Simulation summary

rhombohedral BEuN₂ [No. 167]
functional: r2SCAN
absorptive part of the interband relative permittivity at 0.5 eV: 26
absorptive part of the interband relative permittivity at 0.75 eV: 15
absorptive part of the interband relative permittivity at 1 eV: 7.1
absorptive part of the interband relative permittivity at 1.25 eV: 5.8
absorptive part of the interband relative permittivity at 1.5 eV: 4.5
absorptive part of the interband relative permittivity at 2 eV: 2.1